Simulation summary

## Ir(111) (clean surface), surface Ir atom (bonded to 9 Ir, and to C and Co of the adsorbate; level with the adsorbate-free surface's top heavy atom) beside intact adsorbed CoCp(CO)2, surface coverage 0.98 nm⁻²
r²SCAN ΔSCF on r²SCAN+rVV10 geometries results
remark: its lab check passed, but had no case like this; partly dissociated, with a bond stretched by over 18%; at best metastable, as a reacted form is lower
Ir 4f7/2 core-level binding energy relative to E$_F$ (calibrated against one experimental peak): 60.61 eV
Ir 4f7/2 binding energy shift relative to the substrate peak: -0.19 eV
initial-state contribution to the Ir 4f7/2 core-level shift relative to the substrate peak: -0.29 eV
final-state (screening) contribution to the Ir 4f7/2 binding energy shift from the substrate line: 0.10 eV